hexagonal Sc3In, (10-10) surface plane, terminated by ScIn over 2 Sc
functional: DFT (r2SCAN)
outer atoms move out from slab middle (In): -0.14 Å
outer atoms move out from slab middle (Sc): 0.03 Å

ZrSiO4 (I41/amd), Ag migration by the interstitial mechanism, zircon-type, charge +1
functional: DFT (r2SCAN)
migration barrier (along [0 0 1]): 0.02 eV
upper bound on the migration barrier (in all three dimensions): 2.59 eV

Na3SbO4 (P2/c), (011) surface, ending in O over 2 Na, from the bulk band edges
functional: DFT (r2SCAN)
ionization potential: 5.19 eV

Ca2Ge (Pnma), neutral Ge vacancy, Ge-rich
functional: DFT (r2SCAN)
formation energy: 3.20 eV

RbBaPS4 (No. 62), (101) surface plane, terminated by Rb over 2 S, from the bulk band edges
functional: hybrid DFT (HSE06)
ionization potential: 5.37 eV

yttrium aluminum garnet (Y3Al5O12), Ta on the Y site (Ta_{Y})
functional: DD-RSH-CAM
emission width at 300 K (hole capture at charge +1): 0.72 eV

kyawthuite (BiSbO4), Sm on the Bi site (Sm_{Bi}), Δμ at the growth limit of lowest defect ΔHf
functional: r²SCAN with HSE06 band edges
remark: further charges may be stable
formation energy with Fermi level in mid gap: 0.51 eV

c-In2O3, Co on the In site (Co_{In}), position 8a, x/a = 0, y/b = 0, z/c = 0
functional: hybrid DFT (HSE06)
remark: further charges may be stable
transition level above valence band (+1/0): 1.04 eV
transition level below conduction band (+1/0): 1.56 eV
transition level above valence band (0/-1): 1.86 eV
transition level below conduction band (0/-1): 0.73 eV